Task: estimate the r2SCAN+rVV10 result for the reaction Si3H8(g) → Si3H7* + H* (dissociative adsorption) at neighbouring atoms of two dimers in one row (bare Si and bare Si) on otherwise H-saturated Si(001)(2×1) (2.36 nm² cell).
Answer: Si-Si internuclear distance across the new bond in the optimized product structure 2.35 Å and H–Si distance for the bond formed in the reaction, in the product 1.49 Å

Q: What does RPBE//r2SCAN+rVV10 give for the reaction Hf(CNCH3)* + 4 Cl* → Hf vacancy + HfCl4(CNCH3)(g) at a top Hf atom (originally bonded to 4 O and 3 Cl) on chlorinated monoclinic HfO2(-111), with 9.2 Cl per nm² (1.31 nm² cell) (remark: not checked against measurements; includes the strain of a crowded layer; may include a rearrangement of the surface)?
A: The energy cost of releasing the etch product from the surface into the gas phase is -0.34 eV.

Q: What does DD-PBE0 on HSE06 geometries give for the $\mathrm{N_{O}}$–$\mathrm{N_{O}}$ complex in monoclinic zirconia [P2$_{1}$/c] (charge +1, spin 1/2, on the O site with 3 Zr at a mean 2.09 Å and the O site with 3 Zr at a mean 2.09 Å, about C1 symmetry, nucleus: N with 1 N at 1.35 Å and 2 Zr at 2.11 to 2.21 Å, part of the defect and with the most spin)?
A: The ¹⁴N isotropic hyperfine coupling constant is 21.2 MHz, the ¹⁴N anisotropic hyperfine constant b (A∥ = a + 2b) is 28.6 MHz, the ¹⁴N quadrupole coupling constant e²qQ/h is -4.11 MHz and the Voronoi spin population of the atom is 0.573 electrons.

Task: estimate the RPBE result for diffusion of the pair of substitutional Cl and a vacancy on Al sites in bulk θ-CuAl2 (remark: the same calculation in r2SCAN missed its lab check).
Answer: migration energy barrier 1.10 eV

Task: estimate the RPBE ΔSCF on r2SCAN+rVV10 geometries result for a Si atom (bonded to 3 H and N) of intact adsorbed SiH3(NEt2) on Ir(111), with a quarter layer of O in fcc hollows (2×2) (coverage 0.98 per nm²) (remark: not checked against measurements; at best metastable, as a reacted form is lower).
Answer: core-level Si 2p3/2 binding-energy shift (relative to Si bonded to 3 H and N in gaseous SiH3(NEt2), after adding the adsorbate-free surface's work function) -0.25 eV

Task: estimate the r2SCAN ΔSCF on r2SCAN+rVV10 geometries result for a C atom (in C11H24N3Zr; bonded to 3 H and N; one of 6 alike) of reacted ZrCp(NMe2)3 (turned into C11H24N3Zr (with H from the slab, on Ga and O)) on a-InGaZnO$_{4}$ functionalized with OH at 6.9 groups/nm² (coverage 0.86 per nm²) (remark: not checked against measurements; one small patch, and a learned potential made the glass; the surface is metastable, as it has a lower form; other products may be lower).
Answer: XPS chemical shift of C 1s relative to carbon bonded to 3 H and N in gaseous cyclopentadienyl tris(dimethylamino)zirconium 0.34 eV

Task: estimate the DD-r2SCAN result for the $\mathrm{Sb_{Sn}}$–$\mathrm{Al_{Sn}}$ complex in rutile tin dioxide [P4$_{2}$/mnm] (in its lowest form at each charge) (remark: not checked against measurements).
Answer: V$_{rel}$ (q = +1, E$_{F}$ = VBM) -9.4 Å3 and relaxation volume at charge +1, Fermi level at the bottom of the conduction band -0.8 Å3

Task: estimate the r2SCAN on r2SCAN+rVV10 geometries result for a C atom (in C6H18N3Ti; bonded to 3 H and N; C-N 1.47 Å; one of 5 alike) of the adsorbed product of the step Ti(NMe2)4 → Ti(NMe2)3* + NMe2* on clean (110) surface of tantalum (coverage 0.81 per nm²) (remark: the product may have lower forms).
Answer: C Bader charge (ground state) 0.28 e, q$_{Bader}$(C) with the core hole (hole charge included) -0.81 e, Bader electron gain ΔN of the adsorbate in response to core ionization (overestimates the transferred charge) 0.61 and initial-state ΔBE(C 1s) range across like atoms (max − min) 0.39 eV

Task: estimate the HSE06-D3(BJ)//r2SCAN+rVV10 result for the ligand transfer O* + SiF4 → O-SiF3* + F*, which hands F to a top Mg atom (originally bonded to 5 O) on adsorbate-free MgO(100) (1.41 nm² cell) (remark: not checked against measurements; a higher saddle may lie on the way; a lower path may exist; the saddle covers only a later part of the step; the saddle may be that of another motion).
Answer: barrier height measured from the adsorbed state 2.07 eV, saddle-point energy relative to the separated reactants 0.07 eV and E$_{a}$,overall (largest rise from any state to a later one) 2.07 eV

Q: What does HSE06 give for an As dangling bond (backed by two Ga and one Al) with added NH2 near the interface of Al2O3 on As-terminated GaAs(001) (1.0 Å into the GaAs from interface 2, the lower As-terminated (001) face of GaAs against Al2O3) (remark: one site in one model; the passivant also bonds to other atoms)?
A: The integrated spin density in charge state 0 is 0.00 μ_B.

Q: What does rev-vdW-DF2 on r2SCAN+rVV10 geometries give for the reaction Si-O + CH3OH → Si-OCH3 + H-O of one molecule with one Si-O bond in Si$_{2}$N$_{2}$O glass (at one 1.64 Å bond picked as typical, with the attacked Si bonded to 1 O and 3 N, and the leaving O to 2 Si at an angle of 128° to the bond) (remark: not checked against measurements; a learned potential made the glass; other bonds change too)?
A: The initial-state energy (molecule next to the bond) referenced to the free gas and the bare glass is 0.65 eV.

Task: estimate the HISS result for vacant O site in amorphous In–Zn oxide (In:Zn = 2:1) (168-atom sample no. 7, Fermi level at the conduction band minimum, against ½O2) (remark: a learned potential made the glass; not checked against measurements).
Answer: defect formation energy at the lowest-energy site, q = +2 2.10 eV

Task: estimate the PBEsol result for the isolated Co adatom on Ag(111) at an A step (square microfacet).
Answer: ΔE(terrace → step foot) -0.766 eV

Q: What does DD-r2SCAN give for the $\mathrm{V_{As}}$–$\mathrm{Sn_{Ga}}$ complex in cubic gallium arsenide (net spin 1 μB at charge +1 and 0 μB at charge 0, in a metastable form at charge +1) (remark: one charge is never the lowest (negative U); one vibration describes it poorly; such barriers missed their lab check, and real ones can be far lower)?
A: The classical electron capture barrier at charge +1 from the configuration coordinate diagram is 0.27 eV, the E$_{b}$ (Marcus), electron capture, q = +1 is 0.04 eV and the Marcus barrier for valence-band hole capture by the 0 charge state is 0.00 eV.

Q: What does HSE06 on r2SCAN geometries give for an O atom (bonded to 3 Ga; 3.77 Å from the defect) at an O vacancy holding one H (charge +1; as H on metal; the missing O was bonded to 2 Ga and 1 Zn; nearest metals Ga at 2.0 Å, Ga at 2.0 Å, Zn at 2.6 Å, Ga at 3.1 Å and Ga at 3.3 Å) in amorphous gallium zinc oxide with an atomic Ga:Zn ratio of 5:1 (remark: such values missed their lab check; a learned potential made the glass)?
A: The ¹⁷O NMR quadrupolar coupling parameter C_Q is 5.78 MHz.

Q: What does r2SCAN+rVV10//rev-vdW-DF2 give for the reaction Ti(N(CH3)2)2Cl2* → Ti(CH3NCH2)(N(CH3)2)Cl2* + H* on Si-terminated C49-TiSi2(021) (axes a < c < b) (remark: the same calculation in rev-vdW-DF2 missed its lab check; the barrier may be too low, as DFT didn't follow the whole path)?
A: The E$_{a}$ from the adsorbed reactant is 0.75 eV and the apparent activation energy relative to the gas-phase reactant is -1.14 eV.

Q: What does harmonic transition-state theory on optB88-vdW//rev-vdW-DF2 give for Al(CH$_{3}$)$_{2}$* → Al(CH$_{3}$)* + CH$_{3}$* on the Al/Co-terminated CoAl(110) surface with 14.3 preadsorbed Al atoms/nm² (0.91 nm² cell) (remark: the same calculation in rev-vdW-DF2 missed its lab check on clean surfaces' barriers; an adsorbed state may be short-lived; no saddle, as the path falls straight to the products)?
A: The decadic logarithm of the forward rate coefficient in s⁻¹ at 200 °C is 12.0, the decadic logarithm of the forward rate coefficient in s⁻¹ at 300 °C is 12.0 and the decadic logarithm of the forward rate coefficient in s⁻¹ at 400 °C is 12.0.

Task: estimate the RPBE//r2SCAN+rVV10 result for the reaction Cu* + H(Me2amd)(g) → Cu(Me2amd)* + H* (on O) (Me2amd = N,N'-dimethylacetamidinate) at a top Cu atom (originally bonded to 3 O) on bare CuO(111) (1.39 nm² cell) (remark: not checked against measurements; its electronic state is in doubt; r2SCAN+rVV10 distorts this crystal's cell).
Answer: ligand-uptake reaction energy -0.57 eV

Q: What does transition-state theory on PBEsol with r2SCAN+rVV10's prefactor give for Mn_1 on Cu(110) (remark: the same calculation in r2SCAN+rVV10 missed its lab check on barriers; the prefactor is assumed, and may be tenfold off)?
A: The per-path rate constant for adatom exchange with a surface atom at 25 °C is 1.5e+08 s⁻¹, the per-path rate constant for adatom exchange with a surface atom at 100 °C is 9.8e+08 s⁻¹, the per-path rate constant for adatom exchange with a surface atom at 250 °C is 8.7e+09 s⁻¹ and the per-path rate constant for adatom exchange with a surface atom at 400 °C is 2.9e+10 s⁻¹.

Task: estimate the r2SCAN+rVV10 result for the short-circuited TiN(111)/wz-Al$_{0.67}$Sc$_{0.33}$N(0001)/TiN(111) heterostructure with each electrode terminated by its Ti plane (8 cation planes thick, ordered alloy with zigzag chains of the rarer cation, rock-salt TiN strained to fit the film, abrupt single-domain model, with Pt in place of the metal of the electrode's first plane at its top interface, polarized away from the top interface) (remark: not checked against measurements).
Answer: avg. out-of-plane polar cation–anion offset (bulk) 0.50 Å

Q: What does ωB97M-V/SMD//B3LYP-D4 give for the aqueous oxidation of the Si-Si bond of SiF3-SiH2BH3⁻ (a cluster model of boron-doped silicon) by peracetic acid (3 further explicit waters, etchant at 1 mol/L, multistep oxidation) (remark: this method missed its lab check; the change with temperature is unreliable)?
A: The largest free energy barrier at 80 °C measured from the reactants or any preceding minimum is 82.8 kJ mol⁻¹ and the log10 of the Eyring rate constant per bond (s⁻¹) at 80 °C and 1 M etchant is 0.6.

Q: What does HSE06 give for an N vacancy decorated with 2 F atoms in the interfacial region of SiO$_{2}$ on GaN(1$\bar{1}$00) (0.5 Å into the GaN from interface 1) (remark: one site in one model; its depth differs with its charge)?
A: The integrated spin density in charge state -1 is 0.00 μ_B.

Task: estimate the PBEsol on r2SCAN geometries result for interstitial Rh in TiB2 [P6/mmm] (remark: not checked against measurements; may not be converged with the cell's size; it pushes an atom of B off its site).
Answer: E$_{sol}$(Rh) vs. bulk Rh 9.62 eV

Q: What does r2SCAN give for a Ga atom (bonded to 5 O; 3.50 Å from the defect) at interstitial H (charge -1; as H on metal; nearest metals Ga at 1.7 Å, In at 1.9 Å, In at 2.4 Å, Ga at 2.9 Å and Ga at 3.4 Å) in amorphous In-Ga oxide (In:Ga = 1:2) (remark: such values missed their lab check; a learned potential made the glass; usually not the lowest form at this charge)?
A: The ⁷¹Ga quadrupole coupling constant (C_Q) is 13.2 MHz and the EFG asymmetry parameter η is 0.82.